First-principles data

- a-InGaZnO4 at a low density of 5.24 g/cm³, nearest metal to an H on metal at an O vacancy holding one H (charge -1; with two electrons trapped on metals): HSE06 ΔSCF on r²SCAN geometries (remark: not checked against measurements; a learned potential made the glass; without the cell's charged background, about 0.2 eV higher per unit of positive charge; some sites may ionize in a larger cell; most sites are probably less stable than at charge +1) mean shift in Zn 2p core-electron binding energy (ΔCEBE) across 8 sites where the atom is zinc, measured from that element's average in the defect-free film 0.01 eV, Zn 2p XPS binding-energy shift from the element's average in the defect-free film (lowest of 8 sites occupied by Zn) -0.63 eV, Zn 2p core-level binding energy shift relative to the Zn average in the defect-free film (maximum over 8 sites where the atom is Zn) 0.55 eV